DFT results

Within r²SCAN ΔSCF on r²SCAN+rVV10 geometries, an N atom (bonded to 2 C and Mo, and to Hf of the surface; one of 2 alike) of intact adsorbed Mo(NtBu)2(NMe2)2 on hydroxylated (-111) face of monoclinic-phase HfO2 bearing 2.3 terminal and 2.3 bridging OH groups per square nanometer (surface coverage 0.57 nm⁻²) (remark: its lab check passed, but had no case like this) is found to have a core-level N 1s binding energy (from the vacuum level of the adsorbate-free surface, calibrated to one measured line) of 402.79 eV. Within HSE06 ΔSCF on r²SCAN+rVV10 geometries, an N atom (in a molecule with no bond to the surface; bonded to 2 H and N; accepting an H bond from O) of intact adsorbed N2H4 on α-cristobalite SiO2(101) surface with 2.4 OSi(CH3)3 and 2.4 OH groups per nm² (surface coverage 0.61 nm⁻²) (remark: its lab check passed, but had no case like this; one of several forms of this termination) is found to have a core-level N 1s binding energy (from the vacuum level of the adsorbate-free surface, calibrated to one measured line) of 405.01 eV. Within HSE06 ΔSCF on r²SCAN+rVV10 geometries, an N atom (in Cl2H3N2Si; bonded to H, N and Si) of the adsorbed product of the step N-SiCl3* + N2H4 → N-SiCl2(NHNH2)* + HCl (earlier: SiCl4 binds at N-H and loses Cl as HCl) on (0001) surface of β-Si3N4 with NH2 and NH coverages of 6.0 and 6.0 nm⁻² (surface coverage 0.67 nm⁻²) (remark: its lab check passed, but had no case like this; the product may have lower forms) is found to have a core-level N 1s binding energy (from the vacuum level of the adsorbate-free surface, calibrated to one measured line) of 404.00 eV and a core-level N 1s binding-energy shift (relative to the substrate's own line) of 3.56 eV. An N atom (in C4H13HfN2O; bonded to 2 C and Hf) of the adsorbed product of the step O-Hf(NMe2)3* + H2O → O-Hf(NMe2)2(OH)* + HNMe2 (earlier: Hf(NMe2)4 binds at O-H and loses NMe2 as HNMe2) on hydroxylated m-ZrO2(-111) at a bridging OH coverage of 4.5 nm⁻² (surface coverage 0.75 nm⁻²) was studied in r²SCAN ΔSCF on r²SCAN+rVV10 geometries (remark: its lab check passed, but had no case like this; the product may have lower forms), where its core-level N 1s binding energy (from the vacuum level of the adsorbate-free surface, calibrated to one measured line) equals 402.37 eV.